Calculated properties

| compound | space group | theory | density ρ [g/cm³] | energy relative to competing phases [meV per atom] | energy of cohesion [eV/atom] | measured |
|---|---|---|---|---|---|---|
| Cd3BeS4 | I-42m | r2SCAN | 4.47 | 32 | 3.23 | - |
| CsBiSiS4 | P21/c | r2SCAN | 4.05 | -30 | 3.73 | density = 4.225 g/cm³ (monoclinic, 153 K, from X-ray cell) |